Calculated properties

| Compound | Space group | Case | Method | Remark | Result |
|---|---|---|---|---|---|
| gaseous Ta(O)H | - | name: hydridooxotantalum | binary-encounter-Bethe (BEB) theory on Hartree-Fock orbitals with an ωB97M-V threshold | not checked against measurements; a ground state's spin is unsure | total electron-impact ionization cross section at 8 eV 0.0154 Å²; total electron-impact ionization cross section at 10 eV 0.407 Å² |
| 4H-SiC | - | S_{C}-B_{Si} pair, 4H polytype, charge +1, Cs symmetry, atom: the defect's B, with 3 C and 1 S as neighbours | DFT-r2SCAN | - | on-site force constant (stiffest axis, with all other atoms held) 19.5 eV/Å²; on-site force constant (middle axis, with all other atoms held) 18.9 eV/Å²; on-site force constant (softest axis, with all other atoms held) 12.6 eV/Å² |
| HfZrO4 | Pc | Sr on Hf's site next to W on Hf's site, polar orthorhombic phase, Hf and Zr in alternate (001) planes, charge 0, atom: O with 1 W at 1.79 Å, 1 Zr at 2.32 Å and 1 Sr at 2.48 Å, 1.8 Å from the defect | HSE06 ΔSCF on r²SCAN geometries | such values missed their lab check | core-level O 1s binding-energy shift (relative to the same site in the perfect crystal) 1.10 eV; core-level O 1s binding-energy shift (relative to the mean over O's sites in the perfect crystal) 0.86 eV |
| amorphous InGaZn4O7 with an amorphous HfO2 overlayer | - | O atom (bonded to 1 H at 1.02 Å, 1 Ga at 1.84 Å and 1 Hf at 2.15 Å; bonded to the added H; at the interface) at an O vacancy with added 2 H (charge +4; 1.8 Å into the amorphous HfO2 from the interface) in a stack | HSE06 ΔSCF | atoms' shifts narrowly missed their lab check; one small model of the interface; includes a wider rearrangement of the stack; the passivant doesn't stay bonded at the defect | core-level O 1s binding-energy shift (relative to the same atom without the defect) 1.97 eV |